Simulation summary

- gas-phase reaction HfCp2Cl2 + HOSiH2OSiH2OH → Hf(OSiH2OSiH2OH)CpCl2 + CpH, second reactant: a molecular model of a pair of neighbouring silanols; surface modeled: silica: ωB97X-D3(BJ) H-O Mayer bond order (longer reacting bond in the second reactant) 0.93